[r²SCAN] La3Ni2Ga3 (space group P-62m): reflectance (450 nm) = 58 %, reflectance (550 nm) = 56 %, reflectance (633 nm) = 65 %, reflectance (650 nm) = 66 %
[r²SCAN] BiGa₂Mg (space group P4/mmm, no. 123): reflectance (450 nm) = 77 %, reflectance (550 nm) = 74 %, reflectance (633 nm) = 74 %, reflectance (650 nm) = 75 %
[r²SCAN] ordered CaGe₀.₅Si₀.₅ (space group P2₁/m, no. 11): reflectance (450 nm) = 43 %, reflectance (550 nm) = 41 %, reflectance (633 nm) = 34 %, reflectance (650 nm) = 33 %
[r²SCAN+rVV10] MoLu₆Sb₂ (space group P6̄2m, no. 189): reflectance (450 nm) = 44 %, reflectance (550 nm) = 53 %, reflectance (633 nm) = 52 %, reflectance (650 nm) = 51 %
[r²SCAN] NiMnGe (space group P6̄2m, no. 189): reflectance (450 nm) = 49 %, reflectance (550 nm) = 49 %, reflectance (633 nm) = 50 %, reflectance (650 nm) = 51 %
[r²SCAN] MoPt6Cu (space group P4/mmm): reflectance (450 nm) = 71 %, reflectance (550 nm) = 74 %, reflectance (633 nm) = 73 %, reflectance (650 nm) = 73 %
[r²SCAN] Ag₆MgY₂ (space group C2/m, no. 12): reflectance (450 nm) = 47 %, reflectance (550 nm) = 51 %, reflectance (633 nm) = 48 %, reflectance (650 nm) = 48 %
[r²SCAN] SnAlFe₆ (space group P4/mmm, no. 123): reflectance (450 nm) = 48 %, reflectance (550 nm) = 51 %, reflectance (633 nm) = 56 %, reflectance (650 nm) = 57 %
[r²SCAN] Hf2Ti2N3 (space group C2/m): reflectance (450 nm) = 55 %, reflectance (550 nm) = 50 %, reflectance (633 nm) = 46 %, reflectance (650 nm) = 47 %
[r²SCAN] Sn₄Au₃CuCa₂ (space group P4̄m2, no. 115): reflectance (450 nm) = 49 %, reflectance (550 nm) = 46 %, reflectance (633 nm) = 45 %, reflectance (650 nm) = 46 %
[r²SCAN] TiPd9Sn2 (space group P4/mmm): reflectance (450 nm) = 60 %, reflectance (550 nm) = 68 %, reflectance (633 nm) = 65 %, reflectance (650 nm) = 64 %
[r²SCAN] Pb₂Au₂Rb (space group C2/m, no. 12): reflectance (450 nm) = 48 %, reflectance (550 nm) = 46 %, reflectance (633 nm) = 50 %, reflectance (650 nm) = 50 %